DFT results

reaction Ru(Cp)* → Ru* + (Cp)* on Ru(10-11) by rev-vdW-DF2 (remark: this method missed its lab check; the saddle has no imaginary mode on a rigid slab; the barrier may be too low, as DFT didn't follow the whole path; DFT didn't follow the whole path) -> activation barrier from the adsorbed reactant 0.74 eV